SrOs2Si2 (I4/mmm), without spin polarization by DFT-r2SCAN → bulk modulus 99 GPa
La3AlI3 (Pm-3m) by DFT-r2SCAN → bulk modulus 40 GPa
Rb2SiTeO6 (P-31c) by r²SCAN+rVV10 → bulk modulus 83 GPa
AgSrScTe3 (Cmcm) by r²SCAN+rVV10 → bulk modulus 45 GPa
InGaO3 (Pnma), no spin by DFT-PBE → bulk modulus 170 GPa
Pd6AuCd (P-6m2) by DFT-r2SCAN → bulk modulus 164 GPa
VW2AlB4 (Pmmm), without spin polarization by DFT-r2SCAN → bulk modulus 282 GPa
TlAsTeO6 (P312) by DFT-r2SCAN → bulk modulus 69 GPa
Fr3AuPb4 (P-4m2) by r²SCAN+rVV10 → bulk modulus 15 GPa
CeGdNi4 (F-43m) by DFT-r2SCAN → bulk modulus 106 GPa
AgScP2S6 (P-31c) by DFT-r2SCAN → bulk modulus 21 GPa
Ta2B (ditantalum boride) (I4/mcm) by DFT-r2SCAN → bulk modulus 261 GPa